Simulation summary

According to PBE, Zr3N (R-3c) has a calculated band gap of 0.00 eV.
At the optB88-vdW level, Y4AgHg2In (R-3m) (+3.38% shear strain between [0001] and [11-20]) shows a calculated band gap of 0.00 eV.
According to HSE06@PBE, ordered InP0.875As0.125 (No. 8) has a calculated band gap of 1.12 eV.
According to PBEsol, HTiS2 (No. 63) has a calculated band gap of 0.00 eV.
According to PBE, Al3NAs2 (No. 156) (in the Al3NP2 lattice) has a calculated band gap of 0.00 eV.
At the PBE0@PBE level, a sheet of SnGeS2 shows a calculated band gap of 2.05 eV.
According to LDA, titanium orthosilicate (No. 65) has a calculated band gap of 1.06 eV.
At the PBE level, cubic Li3Bi (Fm-3m) shows a calculated band gap of 0.24 eV. In the lab, it shows a band gap of 0.7 eV (thermal gap).